Formula  Space group  Case  Theory  Remark  Result
Fe1 Ge1 Mn2  F-43m, no. 216  -  PET-OMat-S (machine-learned potential)  -  G_VRH 104.8 GPa; Hill-averaged Young's modulus 270.1 GPa; elastic constant C11 307.8 GPa; elastic constant C12 165.5 GPa; elastic constant C44 135.8 GPa; ν_VRH 0.289
Bi2 Cs1 Rb1 Zn2  P-3m1, no. 164  -  DFT-r2SCAN  -  E_form -0.38 eV/atom
O6 Sb1 Sn1 Ta1  C2, no. 5  -  DFT-r2SCAN  -  mean atomic volume 12.9 Å³/atom
Ga3Al2P3Sb2  Imm2  -  DFT-PBEsol  -  direction-averaged hole mass mh (harmonic mean) 0.257 m_0; G_VRH 40.33 GPa; Hill-averaged Young's modulus 101.4 GPa; ν_VRH 0.257; Vickers hardness (empirical model) 6.090 GPa
C2 K1 O6 Sc1  R-3, no. 148  -  DFT (LDA)  -  mean atomic volume 12.0 Å³/atom
Hf1 Pd1 Ti1 W1  P4mm, no. 99  at the lattice parameters of HfTiNbPd  DFT-PBEsol  -  basal-plane ρλ 9.464 10⁻¹⁶ Ω m²; product of resistivity and electron mean free path along the c direction 18.19 10⁻¹⁶ Ω m²
Au1 La2 Pt1  P4/mmm, no. 123  -  DFT-HSE06  doubtful  density of states N(E) averaged over approximately EF ± 0.2 eV 0.670 states/eV per atom; Fermi velocity averaged over the Fermi surface 6.175 10⁵ m/s
Mg3 Pd6 Sc2 Zr1  Immm, no. 71  -  DFT-PBEsol  -  elastic-constant Debye temperature TD 290.4 K
C1 Lu2 N2 O2  P63/mmc, no. 194  at the lattice parameters of Y2CN2O2  DFT-r2SCAN  -  lowest zone-centre optic mode frequency (negative when imaginary) 26.39 cm^-1; orientationally averaged electronic relative permittivity εr,∞ 3.833; mean long-wavelength refractive index 1.958; double refraction (ne − no) 0.305
Cu3 Ir1 Mg2  R-3m, no. 166  -  DFT (LDA)  -  E_form -0.21 eV/atom
Bi1 Mn2 O6 Y1  R3, no. 146  at the lattice parameters of Mg2YBiO6  DFT-PBEsol  -  net spin moment 0.80 μB/atom
MgRuPdIn  F-43m  -1.6% biaxial strain in the (111) plane  PET-OMAD-S (machine-learned potential)  -  mean atomic volume 15.4 Å³/atom
NbAu3  P4/nmm  -  HISS  -  density of states N(E) averaged over approximately EF ± 0.2 eV 0.446 states/eV per atom
Ca1 Mn1 P2 V1  I-4m2, no. 119  -  MACE-MPA-0 (machine-learned potential)  doubtful: it relaxed to a cell whose proportions differ from the given one's by over 8%  G_VRH 28.69 GPa; Hill-averaged Young's modulus 72.89 GPa; elastic constant C11 113.7 GPa; elastic constant C12 50.80 GPa; elastic constant C13 37.99 GPa; elastic constant C33 49.12 GPa
LaNiAuGa  R3m  -  DFT-HSE06  -  density of states N(E) averaged over approximately EF ± 0.2 eV 0.536 states/eV per atom; Fermi velocity averaged over the Fermi surface 5.246 10⁵ m/s
As3 Ir4 Sb1 Se4  R3, no. 146  -  DFT-PBEsol  -  direction-averaged hole mass mh (harmonic mean) 0.423 m_0; G_VRH 99.22 GPa; Hill-averaged Young's modulus 248.3 GPa; highest zone-center phonon frequency of the computed cell 268.1 cm^-1; IrSbSe–IrAsSe mixing energy (P213 endmembers as reference) 22.50 meV atom⁻¹; ν_VRH 0.251
Cd1 Mg2 S2 Se1  R3m, no. 160  2 GPa  DFT-PBEsol  -  mean atomic volume 23.6 Å³/atom
Ga3 In3 P4 Sb2  P3m1, no. 156  -  N12  -  mean atomic volume 25.2 Å³/atom
Au1 Cu1 In4  P4/mmm, no. 123  (110) in-plane biaxial strain of +1%, no out-of-plane cell relaxation  DFT-PBEsol  -  density of states N(E) averaged over approximately EF ± 0.2 eV 0.342 states/eV per atom; strain energy per atom 2.088 meV atom⁻¹; average of the two in-plane principal stresses (tension taken as positive) 1.554 GPa
MnZnSe2  R-3m  -  DFT-PBEsol  not the ground state  net spin moment 1.21 μB/atom
Cl5 Rb2 S1 Ta1  I4mm, no. 107  -  DFT-PBEsol  doubtful  me* 1.52 m_0
Cu1 Mo1  Amm2, no. 38  at the lattice parameters of MoAg  LAK  -  density of states N(E) averaged over approximately EF ± 0.2 eV 0.639 states/eV per atom
Sc2YGaN4  C2/m  -  HISS  -  calculated band gap 2.21 eV
Cs2 F5 Ga1  P4/mmm, no. 123  -  DFT-PBEsol  -  mean atomic volume 21.2 Å³/atom